Crystal & Space group & Case & Theory & Remark & Result \\
\hline
unsupported 5-cation-layer (111) slab cleaved from ferroelectric o-HfO$_2$ (Pca21) & - & polar axis c, with 1 × (O replaced by N on the positive face and O replaced by F on the negative face) per 45 Å² cell & PBEsol on r2SCAN+rVV10 geometries & not checked against measurements & surface energy (mean of both faces, relative to the crystal and free HF and NH3 and H2O at 0 K) 1.43 J/m²; energy relative to the bulk monoclinic (P21/c) phase and free HF and NH3 and H2O at 0 K 461.2 meV per cation; energy of the crystal that it was cut from relative to the bulk monoclinic (P21/c) phase 60.0 meV per cation; energy change from the bare film (per pair of charges put on the faces, taking up HF and NH3 and giving off H2O, negative if favorable) 0.050 eV; vacuum level at the polarization's positive face minus that at its negative face -0.37 eV \\
the reaction H2* → 2 H* on Mo(110) precovered with 8.9 Cl per nm² & - & 1.12 nm² cell & harmonic transition-state theory on r2SCAN+rVV10//rev-vdW-DF2 & the same calculation in rev-vdW-DF2 missed its lab check on clean surfaces' barriers & log10 of the forward rate constant in s⁻¹ (200 °C) 4.7; log10 of the forward rate constant in s⁻¹ (300 °C) 5.4; log10 of the forward rate constant in s⁻¹ (400 °C) 5.9; log10 of the reaction probability per collision from the gas (300 °C, if the layer doesn't block it) -5.7 \\
W(CO)$_6$ on am-InGaZnO$_4$ with a surface OH concentration of 6.9×10¹⁴ cm⁻² & - & coverage 0.86 per nm², intact & HSE06-D3//r2SCAN+rVV10 & not checked against measurements; one small patch, and a learned potential made the glass; the surface is metastable, as it has a lower form & adsorption energy (negative if bound) -0.83 eV \\
reaction Ni(tmeda)Cl* + AlH3Cl* → NiH(tmeda)Cl* + AlH2Cl* on Al/Ni-terminated NiAl(110) & - & tmeda: tetramethylethylenediamine & harmonic transition-state theory on RPBE//rev-vdW-DF2 & the path may rise further; only an estimate, as no saddle converged; further bonds break past the saddle & log10 of the forward rate constant in s⁻¹ (200 °C, per site at unit coverages) -8.2; log10 of the forward rate constant in s⁻¹ (300 °C, per site at unit coverages) -4.4; log10 of the forward rate constant in s⁻¹ (400 °C, per site at unit coverages) -1.7; log10 of the backward rate constant in s⁻¹ (300 °C, per site at unit coverages) -7.5 \\
TiN (100), bare & - & reaction SiPh(OMe)3 → C9H13O3Si* + H* (by C-H scission, with the H going to the surface's N; SiPh(OMe)3 = trimethoxy(phenyl)silane), 1.16 nm² cell, gas at 10 Pa & transition-state theory on optB88-vdW//r2SCAN+rVV10 & r2SCAN+rVV10 missed its lab check on sticking probabilities; crowded by its periodic images; the product can fall back, so it assumes a further step that takes 1 s; with estimated vibrations & log10 of the net rate per site in s⁻¹, ignoring competing reactions (150 °C) -11.7; log10 of the net rate per site in s⁻¹, ignoring competing reactions (250 °C) -9.0; log10 of the net rate per site in s⁻¹, ignoring competing reactions (350 °C) -8.1; log10 of the net rate per site in s⁻¹, ignoring competing reactions (450 °C) -9.1 \\
oxygen vacancy (V_O) close to the interface between amorphous Al$_2$O$_3$ and amorphous In$_3$GaZn$_2$O$_8$ & - & 2.0 Å into the amorphous Al2O3 from interface 1, at a site bonded to 2 Al + 1 In & r2SCAN & one site in one model; one charge is only metastable; a nearby site is lower; a lower state of another sort isn't counted; includes a wider rearrangement of the stack; not converged with the cell's size; a lower structure may be missing; the same calculation in HSE06 missed its lab check & transition level above valence band of amorphous In3GaZn2O8 (+2/+1) 2.17 eV; transition level above valence band of amorphous In3GaZn2O8 (+2/0) 1.78 eV \\
MoP & P-6m2 & free-standing 0.48 nm diameter [2-1-10] nanowire, 4 atoms per repeat, as Mo2P2 & r2SCAN & another spin state competes & density of states at the Fermi level 0.917 states/(eV atom) \\
the gas-phase dissociation SiH3(NHtBu)⁺ → SiH2(NHtBu) + H⁺ & - & - & ωB97M-V//ωB97X-D3(BJ) & not checked against measurements & dissociation energy at 0 K 8.97 eV \\
nickel disilicide(132) surface & - & fluorite structure, unreconstructed, terrace ending in a whole Si-Ni-Si layer, vicinal to (111), lowest-energy edge termination in PBEsol at midway chemical potentials, whose least coordinated atom is Si with 5 neighbours, stoichiometric & PBEsol & not checked against measurements & surface energy 1.49 J/m² \\
titanium trialuminide & I4/mmm & tungsten atom occupying an aluminum lattice site (WAl), the 2b Al site, D022 structure & RPBE + defect scattering theory & not checked against measurements & residual resistivity in the dilute limit (averaged over directions) 15.1 μΩ cm per at.% \\
low quartz (silica) & - & aluminum-carbon pair (AlSi–CO), charge +1, C1 symmetry, local vibrational mode: the only one, mainly a stretch of O-C & RPBE at r2SCAN's lattice & its lab check passed, but had no case like this & harmonic wavenumber 1411 cm-1 \\
Al substituting for Ti at the coincidence interface of C54 TiSi2(001) with Si-terminated 3C-SiC(111) & - & one solute atom per 0.59 nm², matched at 3:7 surface cells, rotated by 10.7°, SiC strained by 1.6% and 1%, with a the shortest axis and c the longest & RPBE & the same calculation in r2SCAN missed its lab check; an idealized interface, with no sites tried inside the SiC; includes a transfer of charge that parted faces wouldn't have & Rice-Wang change in the work of separation per solute atom (negative if embrittling) (solute on the SiC fracture surface) -0.75 eV \\
α-alumina & - & carbon atom occupying an oxygen lattice site (CO), charge +2, C1 symmetry, local vibrational mode: the only one & r2SCAN & its lab check passed, but had no case like this; may lie within the host's longitudinal optical band & isotope shift of the harmonic wavenumber (¹³C in place of ¹²C at the defect's C) -21.5 cm-1 \\
zincblende gallium phosphide & F$\bar{4}$3m & cobalt atom occupying a gallium lattice site (CoGa) & r2SCAN with HSE06 band edges & such peaks were too low in GaN; this method missed its lab check on levels & emission peak if radiative (hole capture at charge -2) 1.72 eV \\
c-silicon & - & iodine on a lattice site (ISi), charge +1, no free-carrier scattering, 1e20 defects/cm³ & PBEsol (partly with r2SCAN force constants) + T-matrix and Boltzmann transport & the same calculation in r2SCAN missed its lab check on dopants that give free carriers; rough, as its electronic state depends on the k-points & mean phonon-defect scattering rate from the force-constant change alone (1 THz) 0.56 ns⁻¹; mean phonon-defect scattering rate from the force-constant change alone (1.5 THz) 3.4 ns⁻¹; mean phonon-defect scattering rate from the force-constant change alone (2 THz) 17 ns⁻¹; mean phonon-defect scattering rate from the force-constant change alone (3 THz) 210 ns⁻¹; mean phonon-defect scattering rate from the force-constant change alone (4 THz) 140 ns⁻¹; mean phonon-defect scattering rate from the force-constant change alone (6 THz) 150 ns⁻¹ \\
Si substituting for Sc at the coincidence interface of Al3Sc(111) with Ti-terminated TiN(111) & - & one solute atom per 0.87 nm², matched at 1:4 surface cells, rotated by 0°, TiN strained by -3.4% and -3.4% & PBEsol & the same calculation in r2SCAN missed its lab check; an idealized interface, with no sites tried inside the TiN; the conductor would break within itself first & Rice-Wang change in the work of separation per solute atom (negative if embrittling) (solute on the Al3Sc fracture surface) 0.94 eV \\
clean cobalt (0001) surface & - & reaction Ru(tmm)(CO)3 → C7H5O3Ru* + H* (by C-H scission; Ru(tmm)(CO)3 = tricarbonyl(trimethylenemethane)ruthenium) at a full inhibitor layer of acetic acid (bound by AcOH → C2H3O2* + ½ H2; 6.8 per nm²), 1.47 nm² cell & optB88-vdW//r2SCAN+rVV10 & not checked against measurements; the inhibitors move aside, over an unknown barrier & reaction energy (from the separated reactants to the adsorbed products) 2.23 eV \\
hydrogenation of hfac* by CH$_3$CH$_2$OH* to hfacH* and CH$_3$CH$_2$O* on Ru(0001) & - & Hhfac: hexafluoroacetylacetone (enol), hfac: hexafluoroacetylacetonate & optB88-vdW//rev-vdW-DF2 & not checked against measurements & reaction energy (each species adsorbed separately) -0.27 eV \\
polar orthorhombic (Pca21) Hf0.5Zr0.5O2 with Ti on 6.25% of the cation sites & - & clamped to the polar phase's (111) plane at +2% biaxial strain, in its own lowest orientation, one quasi-random Hf15Zr15Ti2O64 cell & PBEsol & not checked against measurements & shortest edge of the pseudocubic cell 5.051 Å; middle edge of the pseudocubic cell 5.070 Å; longest edge of the pseudocubic cell 5.295 Å \\
4H-silicon carbide & - & carbon-hydrogen pair (C$_\text{Si}$–H$_\text{i}$), 4H polytype, charge +1, Cs symmetry, local vibrational mode: the highest of 6, mainly a stretch of C-H & r2SCAN & the neighbours' giving way would lower it by roughly 1% & anharmonic fundamental wavenumber (along this mode alone) 2843 cm-1; anharmonic first-overtone wavenumber 5531 cm-1; anharmonic fundamental wavenumber (with D in place of H) 2112 cm-1; anharmonic H/D wavenumber ratio 1.346; anharmonic change of the wavenumber (from the harmonic one) -5.5 % \\
gaseous AuF2 & - & name: gold difluoride & ωB97M-V without VV10//ωB97X-D3(BJ) & not checked against measurements & mean static electronic polarizability 5.18 Å³ \\
outward diffusion of H at the Si-terminated MnP-type RhSi(011) surface & - & axes b < a < c, 1.3 H atoms/nm², from its most stable site up to 2.15 Å deep to that on the surface, no tunneling & rev-vdW-DF2 + harmonic transition-state theory & not checked against measurements & log10 of the rate constant in s⁻¹ (200 °C) 10.3; log10 of the rate constant in s⁻¹ (300 °C) 10.8; log10 of the rate constant in s⁻¹ (400 °C) 11.2 \\
wurtzite GaN with La on 33.3% of the cation sites & - & (0001) film at 0% biaxial strain, one quasi-random Ga32La16N48 cell & r2SCAN+rVV10 & not checked against measurements & electromechanical coupling kt² 2.9 % \\
zero-bias MIM junction of FE Hf$_{0.5}$Zr$_{0.5}$O$_2$(111) (Pca2_1) with Ru(0001) on both sides & - & 6 cation planes thick, ordered alloy, hcp Ru strained to fit the film, abrupt single-domain model, polarization counted from cubic fluorite, with Al in place of all the outermost cations and 1/2 O removed for each outermost cation at its top interface, at the top electrode & RPBE on r2SCAN+rVV10 geometries & the same calculation in r2SCAN+rVV10 missed its lab check; includes any change in the interface's bonding & change in the electron barrier on polarization switching (pointing away from the electrode minus toward it) 0.10 eV \\
aqueous-phase ligand exchange between [Ge(OH)$_4$] and H$_4$SiO$_4$ yielding [Ge(H$_3$SiO$_4$)(OH)$_3$] + H$_2$O & - & ligand, in any protonation state: silicate & r2SCAN-D4/SMD//B3LYP-D4 with 12 explicit outer waters & not checked against measurements, and ωB97M-V/SMD's mean absolute error on binding constants is 1.8 log units & log10 of the equilibrium constant at 25 °C 0.5 \\
N on O's site in amorphous Ga-Zn oxide (Ga:Zn = 1:5) & - & at an O site originally bonded to Ga at 1.87 Å, Zn at 2.02 Å, Zn at 2.03 Å, Zn at 2.12 Å, Fermi level at the conduction band minimum, against ½N2 and ½O2 & HSE06 (relaxed in HSE06) & a learned potential made the glass; not checked against measurements, and a related check on crystals missed; one site in one model & formation energy (charge +1) 6.08 eV; formation energy (charge 0) 4.74 eV; formation energy (charge -1) 3.69 eV \\
gas-phase reaction AlEt3(NH3) → AlEt3 + NH3 & - & - & a collision-limit estimate on ωB97M(2)//PBE0-D3(BJ) & not checked against measurements & log10 of an upper bound on the high-pressure rate constant in s⁻¹ (200 °C) 6.6; log10 of an upper bound on the high-pressure rate constant in s⁻¹ (300 °C) 8.5; log10 of an upper bound on the high-pressure rate constant in s⁻¹ (400 °C) 9.7 \\
the gas-phase reaction Hf(SiMe3)(NMe2)3 → Hf(NMe2)3 + SiMe3 & - & - & r2SCAN-D4//PBE0-D3(BJ) & not checked against measurements & bond dissociation enthalpy at 298 K 260.5 kJ/mol \\
wurtzite GaN containing 33.3 at.% yttrium relative to total cations & - & (0001) film at 0% biaxial strain, one quasi-random Ga32Y16N48 cell & PBEsol & not checked against measurements & static permittivity perpendicular to c (at fixed strain) 12.17; static permittivity along c (at fixed strain) 15.86 \\
clean platinum (111) surface & - & tetrakis(dimethylamido)hafnium adsorbed on a full inhibitor layer of (dimethylamino)trimethylsilane (bound by SiMe3(NMe2) → SiC5H14N* + ½ H2; 1.8 per nm²), 1.67 nm² cell & rev-vdW-DF2//r2SCAN+rVV10 & not checked against measurements & molecular adsorption energy (negative if bound) -0.62 eV \\
CaNi$_2$Si$_2$ & I4/mmm & r2SCAN structure & PBEsol + Boltzmann transport with a constant mean free path & the same calculation in r2SCAN missed its lab check & apparent carrier density from the size of the mean Hall coefficient at 295 K 14.0 ×10²² cm⁻³; Hall mobility at 295 K per nm of mean free path 0.475 cm²/(V s) \\
the reaction N2* → 2 N* on N-terminated ε-TaN(10-11) & - & - & RPBE//rev-vdW-DF2 & not checked against measurements & reaction energy (each species adsorbed separately) -1.51 eV \\